{"compound": "amorphous Si3N4 with 4.3 NH2 and 4.3 NH per nm²", "system": "reaction [C8H18O3P]* + Mo(CO)6 → [C8H18O3P]Mo(CO)5* + CO at a full inhibitor layer of octylphosphonic acid (bound by OctPO3H2 + NH2* → PC8H18O3* + NH3; 4.3 per nm²), 1.16 nm² cell", "method": "r²SCAN+rVV10", "remark": "not checked against measurements; from a constrained structure, not a true saddle; its edge-sharing tetrahedra may be unusually reactive; one patch of a glass that a learned potential made; the slab has a lower form", "apparent activation energy relative to the separated reactants [eV]": 3.92, "ETS − EIS, with the adsorbed state as initial state (IS) [eV]": 4.41}